Calculations on ordered SnTe0.5Se1.5 (Pm) with r²SCAN+rVV10 yield a vibrational free energy (50 K) of 22 meV/atom, a vibrational free energy (100 K) of 16 meV/atom, a vibrational free energy (200 K) of -10 meV/atom, a vibrational free energy (298 K) of -47 meV/atom, a vibrational free energy (600 K) of -205 meV/atom and a vibrational free energy (1000 K) of -474 meV/atom.
Calculations on Li2O2 (P4_2/mnm) with r2SCAN yield a vibrational free energy (50 K) of 77 meV/atom, a vibrational free energy (100 K) of 76 meV/atom, a vibrational free energy (200 K) of 69 meV/atom, a vibrational free energy (298 K) of 56 meV/atom, a vibrational free energy (600 K) of -18 meV/atom and a vibrational free energy (1000 K) of -170 meV/atom.
Calculations on Ca2MgNpN4 (I4/mmm) with r2SCAN yield a vibrational free energy (50 K) of 60 meV/atom, a vibrational free energy (100 K) of 59 meV/atom, a vibrational free energy (200 K) of 50 meV/atom, a vibrational free energy (298 K) of 33 meV/atom, a vibrational free energy (600 K) of -56 meV/atom and a vibrational free energy (1000 K) of -230 meV/atom.
With r²SCAN+rVV10, we obtain for LuOI (P4/nmm) a vibrational free energy (50 K) of 40 meV/atom, a vibrational free energy (100 K) of 35 meV/atom, a vibrational free energy (200 K) of 15 meV/atom, a vibrational free energy (298 K) of -16 meV/atom, a vibrational free energy (600 K) of -149 meV/atom and a vibrational free energy (1000 K) of -383 meV/atom.
Calculations on InS (R3m) with r²SCAN+rVV10 yield a vibrational free energy (50 K) of 25 meV/atom, a vibrational free energy (100 K) of 18 meV/atom, a vibrational free energy (200 K) of -8 meV/atom, a vibrational free energy (298 K) of -45 meV/atom, a vibrational free energy (600 K) of -201 meV/atom and a vibrational free energy (1000 K) of -469 meV/atom.
Calculations on La2MgS4 (Pnma) with r²SCAN+rVV10 yield a vibrational free energy (50 K) of 34 meV/atom, a vibrational free energy (100 K) of 30 meV/atom, a vibrational free energy (200 K) of 12 meV/atom, a vibrational free energy (298 K) of -17 meV/atom, a vibrational free energy (600 K) of -147 meV/atom and a vibrational free energy (1000 K) of -379 meV/atom.
Calculations on Mn4CsCl9 (I4_1/a) with r²SCAN+U+rVV10 yield a vibrational free energy (50 K) of 28 meV/atom, a vibrational free energy (100 K) of 23 meV/atom, a vibrational free energy (200 K) of 1 meV/atom, a vibrational free energy (298 K) of -33 meV/atom, a vibrational free energy (600 K) of -177 meV/atom and a vibrational free energy (1000 K) of -429 meV/atom.
Calculations on Cd2Na4Si3O10 (C2/c) with r2SCAN yield a vibrational free energy (50 K) of 74 meV/atom, a vibrational free energy (100 K) of 72 meV/atom, a vibrational free energy (200 K) of 62 meV/atom, a vibrational free energy (298 K) of 45 meV/atom, a vibrational free energy (600 K) of -43 meV/atom and a vibrational free energy (1000 K) of -212 meV/atom.
Calculations on ordered Hf0.25Ti0.75C (Pm-3m) with r2SCAN yield a vibrational free energy (50 K) of 77 meV/atom, a vibrational free energy (100 K) of 77 meV/atom, a vibrational free energy (200 K) of 71 meV/atom, a vibrational free energy (298 K) of 60 meV/atom, a vibrational free energy (600 K) of -11 meV/atom and a vibrational free energy (1000 K) of -158 meV/atom.
Calculations on VGdO4 (P4/nbm) with r2SCAN yield a vibrational free energy (50 K) of 70 meV/atom, a vibrational free energy (100 K) of 68 meV/atom, a vibrational free energy (200 K) of 59 meV/atom, a vibrational free energy (298 K) of 43 meV/atom, a vibrational free energy (600 K) of -43 meV/atom and a vibrational free energy (1000 K) of -211 meV/atom.
With r2SCAN, we obtain for In2Li2SiS6 (Cc) a vibrational free energy (50 K) of 44 meV/atom, a vibrational free energy (100 K) of 41 meV/atom, a vibrational free energy (200 K) of 25 meV/atom, a vibrational free energy (298 K) of 1 meV/atom, a vibrational free energy (600 K) of -116 meV/atom and a vibrational free energy (1000 K) of -328 meV/atom.
With r²SCAN+U, we obtain for holmium orthoferrite (FeHoO3) a vibrational free energy (50 K) of 61 meV/atom, a vibrational free energy (100 K) of 60 meV/atom, a vibrational free energy (200 K) of 50 meV/atom, a vibrational free energy (298 K) of 33 meV/atom, a vibrational free energy (600 K) of -56 meV/atom and a vibrational free energy (1000 K) of -231 meV/atom.